Calculations on the 121Sb Mössbauer spectrum of Hf6MoSb2 (P-62m) with r2SCAN meta-GGA yield an isomer shift (IS) at the Sb site relative to InSb of 2.33 mm/s, a Mössbauer quadrupole coupling of antimony of 0.63 mm/s, an electric field gradient (EFG) V_zz at antimony nuclei of -1.43 ×10²¹ V/m² and a η of the EFG at Sb of 0.00. With r2SCAN meta-GGA, we obtain for the 121Sb Mössbauer spectrum of Rh2Sb2Sr (C2/m) an isomer shift (IS) at the Sb site relative to InSb of 0.93 mm/s, a Mössbauer quadrupole coupling of antimony of -10.14 mm/s, an electric field gradient (EFG) V_zz at antimony nuclei of 23.1 ×10²¹ V/m² and a η of the EFG at Sb of 0.12. With r²SCAN+rVV10, we obtain for the 121Sb Mössbauer spectrum of BiSbTe3 (R3m) an isomer shift (IS) at the Sb site relative to InSb of -6.30 mm/s, a Mössbauer quadrupole coupling of antimony of -0.11 mm/s, an electric field gradient (EFG) V_zz at antimony nuclei of 0.25 ×10²¹ V/m² and a η of the EFG at Sb of 0.00. With r2SCAN meta-GGA, we obtain for the 121Sb Mössbauer spectrum of HO3Sb (Fdd2) an isomer shift (IS) at the Sb site relative to InSb of 8.67 mm/s, a Mössbauer quadrupole coupling of antimony of -9.55 mm/s, an electric field gradient (EFG) V_zz at antimony nuclei of 21.8 ×10²¹ V/m² and a η of the EFG at Sb of 0.17. With r²SCAN+rVV10, we obtain for the 121Sb Mössbauer spectrum of AuSbSe (Cm) an isomer shift (IS) at the Sb site relative to InSb of -3.34 mm/s, a Mössbauer quadrupole coupling of antimony of -9.12 mm/s, an electric field gradient (EFG) V_zz at antimony nuclei of 20.8 ×10²¹ V/m² and a η of the EFG at Sb of 0.00. Calculations on the 121Sb Mössbauer spectrum of antimony (Pm-3m) with r²SCAN+rVV10 yield an isomer shift (IS) at the Sb site relative to InSb of -2.51 mm/s and a Mössbauer quadrupole coupling of antimony of 0.00 mm/s. With r2SCAN meta-GGA, we obtain for the 121Sb Mössbauer spectrum of CuO8P2Sb (P21/m) an isomer shift (IS) at the Sb site relative to InSb of -2.77 mm/s, a Mössbauer quadrupole coupling of antimony of -2.15 mm/s, an electric field gradient (EFG) V_zz at antimony nuclei of 4.89 ×10²¹ V/m² and a η of the EFG at Sb of 0.19. With r²SCAN+rVV10, we obtain for the 121Sb Mössbauer spectrum of MnSb2Se6Tl2 (C2/m) an isomer shift (IS) at the Sb site relative to InSb of -6.06 mm/s, a Mössbauer quadrupole coupling of antimony of 0.28 mm/s, an electric field gradient (EFG) V_zz at antimony nuclei of -0.65 ×10²¹ V/m² and a η of the EFG at Sb of 0.49.